DFT results

Compound & Symmetry & Case & Theory & Remark & Lowest plasmon energy for the most conductive or the average polarisation [eV] \\
\hline
orthorhombic SrNbO3 & - & - & r²SCAN+rVV10, for the best-conducting or the mean polarisation & - & 2.22 \\
Nd2CoAl4Ge2 & I4/mmm, #139 & - & r²SCAN, for the best-conducting or the mean polarisation & above a zero of ε1 at 0.80 eV that is too damped to count & 15.24 \\
Ca2RuGe2 & C2/m & - & r²SCAN+rVV10, for the best-conducting or the mean polarisation & above a zero of ε1 at 1.14 eV that is too damped to count & 15.12 \\
Hf9W4Co & P63/mmc & - & r²SCAN, for the best-conducting or the mean polarisation & above a zero of ε1 at 1.50 eV that is too damped to count & 20.42 \\
Ca3Mg2In & P-3m1, #164 & - & r²SCAN, for the best-conducting or the mean polarisation & - & 10.17 \\
Y3MgAl & Cmcm, #63 & - & r²SCAN, for the best-conducting or the mean polarisation & above a zero of ε1 at 0.45 eV that is too damped to count & 12.43 \\
W7Mo & Im-3m, #229 & - & r²SCAN, for the best-conducting or the mean polarisation & above a zero of ε1 at 1.46 eV that is too damped to count & 15.72 \\
Ca2Ga3Ge & Pmm2, #25 & - & r²SCAN, for the best-conducting or the mean polarisation & above a zero of ε1 at 1.19 eV that is too damped to count & 13.46 \\
PrSn2 & Cmmm, #65 & - & r²SCAN, for the best-conducting or the mean polarisation & above a zero of ε1 at 1.18 eV that is too damped to count & 13.40 \\
HfSBr & Pmmn & - & r²SCAN+rVV10, for the best-conducting or the mean polarisation & - & 2.46 \\
RuRh2 & I4/mmm, #139 & - & r²SCAN+rVV10, for the best-conducting or the mean polarisation & - & 9.55 \\
Ca5CuPb3 & P63/mcm, #193 & wavelength: 555, thickness: 200 & PBEsol, for the best-conducting or the mean polarisation & above a zero of ε1 at 0.82 eV that is too damped to count & 10.81 \\
α-MoSi2 & I4/mmm, #139 & - & r²SCAN+rVV10, for the best-conducting or the mean polarisation & above a zero of ε1 at 0.50 eV that is too damped to count & 21.87 \\
Mn3SnC & Pm-3m, #221 & - & r²SCAN, for the best-conducting or the mean polarisation & above a zero of ε1 at 0.38 eV that is too damped to count & 15.99 \\
Er4GaTe3 & Cmmm, #65 & - & r²SCAN, for the best-conducting or the mean polarisation & above a zero of ε1 at 0.80 eV that is too damped to count & 15.96 \\
MgZr4N5 & C2/m, #12 & - & r²SCAN, for the best-conducting or the mean polarisation & - & 2.57 \\